{"compound": "Pb3Hg3SeTe5", "space_group": "Pmm2", "method": "r²SCAN", "density [g/cm³]": 6.694, "mean distance to the nearest neighbour [Å]": 2.916, "lattice constant a [Å]": 4.698, "lattice constant b [Å]": 4.791, "lattice constant c [Å]": 21.39, "mean distance from the Pb site to its 4 nearest neighbours [Å]": 3.108}
{"compound": "Ca2 Cr1 Mo1 O8", "space_group": "I4̄m2", "method": "r²SCAN", "density [g/cm³]": 3.425, "mean distance to the nearest neighbour [Å]": 1.823, "lattice constant a [Å]": 7.318, "lattice constant c [Å]": 6.447, "mean distance from Cr to its 4 nearest neighbours [Å]": 1.656, "mean distance from Mo to its 4 nearest neighbours [Å]": 1.767}
{"compound": "Mg1 Ti1", "space_group": "P4/nmm", "method": "r²SCAN", "density [g/cm³]": 3.082, "mean distance to the nearest neighbour [Å]": 2.848, "lattice constant a [Å]": 2.883, "lattice constant c [Å]": 9.357, "mean distance from the Mg site to its 12 nearest neighbours [Å]": 3.102}
{"compound": "Mo1 Ni2 Ti1 Zn2", "space_group": "P3̄m1", "method": "r²SCAN", "density [g/cm³]": 8.385, "mean distance to the nearest neighbour [Å]": 2.463, "lattice constant a [Å]": 4.225, "lattice constant c [Å]": 5.021, "mean distance from the Mo site to its 14 nearest neighbours [Å]": 2.705}
{"compound": "TaAl2", "space_group": "Cmcm", "method": "r²SCAN", "density [g/cm³]": 8.043, "mean distance to the nearest neighbour [Å]": 2.715, "lattice constant a [Å]": 3.904, "lattice constant b [Å]": 13.19, "lattice constant c [Å]": 3.766, "mean distance from the Ta site to its 12 nearest neighbours [Å]": 2.843}
{"compound": "Ag1 Lu1 Se3 Sr1", "space_group": "C2/m", "method": "r²SCAN", "density [g/cm³]": 6.572, "mean distance to the nearest neighbour [Å]": 2.794, "lattice constant a [Å]": 17.90, "lattice constant b [Å]": 4.082, "lattice constant c [Å]": 8.624, "β of the conventional cell [°]": 103.1}
{"compound": "I5 K1 Li3 Tl1", "space_group": "Cm", "method": "HSE", "density [g/cm³]": 4.240, "mean distance to the nearest neighbour [Å]": 2.941, "lattice constant a [Å]": 15.62, "lattice constant b [Å]": 4.573, "lattice constant c [Å]": 11.11, "β of the conventional cell [°]": 117.4}
{"compound": "Ga1 In2 N4 Sc1", "space_group": "Cm", "method": "r²SCAN", "density [g/cm³]": 7.160, "mean distance to the nearest neighbour [Å]": 2.207, "lattice constant a [Å]": 10.57, "lattice constant b [Å]": 3.211, "lattice constant c [Å]": 5.552, "β of the conventional cell [°]": 99.83}
{"compound": "HfS2", "space_group": "R-3m", "method": "r2SCAN+D3(BJ)", "density [g/cm³]": 5.876, "mean distance to the nearest neighbour [Å]": 2.541, "lattice constant a [Å]": 3.633, "lattice constant c [Å]": 17.99, "shortest distance from Hf to another atom [Å]": 2.541, "observed": "HfS2 (hexagonal, P-3m1): density = 6.03 g/cm³ (theoretical density)"}
{"compound": "Ga4 Sc1 Ti2", "space_group": "I4/mmm", "method": "r²SCAN", "density [g/cm³]": 5.950, "mean distance to the nearest neighbour [Å]": 2.671, "lattice constant a [Å]": 6.572, "lattice constant c [Å]": 5.422, "mean distance from the Sc site to its 4 nearest neighbours [Å]": 2.795}
{"compound": "Mo2 Nb4 Ti3", "space_group": "P3̄m1", "method": "r²SCAN", "density [g/cm³]": 7.672, "mean distance to the nearest neighbour [Å]": 2.710, "lattice constant a [Å]": 4.620, "lattice constant c [Å]": 8.282, "mean distance from the Ti site to its first shell of neighbours [Å]": 2.954}
{"compound": "Ba1 Hf1 O8 Sb2", "space_group": "P3̄m1", "method": "r²SCAN", "density [g/cm³]": 5.320, "mean distance to the nearest neighbour [Å]": 1.961, "lattice constant a [Å]": 5.801, "lattice constant c [Å]": 7.362, "mean distance from the Hf site to its 6 nearest neighbours [Å]": 2.055}
{"compound": "half-Heusler HfPtPb", "space_group": "F4̄3m", "method": "r²SCAN", "density [g/cm³]": 14.52, "mean distance to the nearest neighbour [Å]": 2.783, "lattice constant a [Å]": 6.428, "mean distance from the Pt site to its 8 nearest neighbours [Å]": 2.783}
{"compound": "As1 Cu6 N1", "space_group": "Fm3̄m", "method": "HSE", "density [g/cm³]": 5.250, "mean distance to the nearest neighbour [Å]": 1.962, "lattice constant a [Å]": 8.410, "mean distance from N to its 6 nearest neighbours [Å]": 1.915, "mean distance from As to its 6 nearest neighbours [Å]": 2.290}
{"compound": "Ag1 La1 Te2", "space_group": "P4̄2₁m", "method": "GGA-PBEsol", "density [g/cm³]": 6.585, "mean distance to the nearest neighbour [Å]": 2.963, "lattice constant a [Å]": 7.166, "lattice constant c [Å]": 4.930, "mean distance from the La site to its 6 nearest neighbours [Å]": 3.149}
{"compound": "Co2 Pb1 Sn3", "space_group": "Fmm2", "method": "r²SCAN", "density [g/cm³]": 10.10, "mean distance to the nearest neighbour [Å]": 2.723, "lattice constant a [Å]": 5.495, "lattice constant b [Å]": 9.088, "lattice constant c [Å]": 8.973, "mean distance from Sn to its 15 nearest neighbours [Å]": 3.175}
{"compound": "Cr1 Nb8", "space_group": "I4/mmm", "method": "r²SCAN", "density [g/cm³]": 8.482, "mean distance to the nearest neighbour [Å]": 2.769, "lattice constant a [Å]": 9.784, "lattice constant c [Å]": 3.253, "mean distance from the Cr site to its 8 nearest neighbours [Å]": 2.735}
{"compound": "Pb4 Sn1 Te5", "space_group": "R3̄m", "method": "HSE", "density [g/cm³]": 7.719, "mean distance to the nearest neighbour [Å]": 3.235, "lattice constant a [Å]": 4.585, "lattice constant c [Å]": 56.20, "mean distance from the Te site to its 6 nearest neighbours [Å]": 3.243}
{"compound": "Hf2TiV6Mn3", "space_group": "Immm", "method": "r²SCAN", "density [g/cm³]": 8.626, "mean distance to the nearest neighbour [Å]": 2.517, "lattice constant a [Å]": 4.266, "lattice constant b [Å]": 8.787, "lattice constant c [Å]": 8.989, "mean distance from Ti to its 14 nearest neighbours [Å]": 2.783}
{"compound": "Na4HF3", "space_group": "Pm-3m", "method": "r²SCAN", "density [g/cm³]": 2.508, "mean distance to the nearest neighbour [Å]": 2.315, "lattice constant a [Å]": 4.631, "mean distance from the Na site to its 6 nearest neighbours [Å]": 2.315}
{"compound": "La1 O3 Sc1", "space_group": "C2/c", "method": "GGA-PBEsol", "density [g/cm³]": 5.889, "mean distance to the nearest neighbour [Å]": 2.131, "lattice constant a [Å]": 9.888, "lattice constant b [Å]": 5.685, "lattice constant c [Å]": 9.866, "β of the conventional cell [°]": 109.5, "observed": "La1 O3 Sc1 (perovskite, Pnma): density = 5.786 g/cm³ (from unit-cell volume)"}
{"compound": "La1 N3 W1", "space_group": "P2₁/m", "method": "r²SCAN", "density [g/cm³]": 7.207, "mean distance to the nearest neighbour [Å]": 1.987, "lattice constant a [Å]": 5.836, "lattice constant b [Å]": 3.931, "lattice constant c [Å]": 7.735, "β of the conventional cell [°]": 108.7}
{"compound": "BaAg2PtSi", "space_group": "I4mm", "method": "r²SCAN", "density [g/cm³]": 8.677, "mean distance to the nearest neighbour [Å]": 2.621, "lattice constant a [Å]": 4.593, "lattice constant c [Å]": 10.46, "mean distance from the Ag site to its 4 nearest neighbours [Å]": 2.734}
{"compound": "SnPb4S2Se3", "space_group": "Imm2", "method": "r²SCAN", "density [g/cm³]": 7.418, "mean distance to the nearest neighbour [Å]": 2.988, "lattice constant a [Å]": 4.282, "lattice constant b [Å]": 6.081, "lattice constant c [Å]": 21.47, "mean distance from Pb to its 6 nearest neighbours [Å]": 3.047}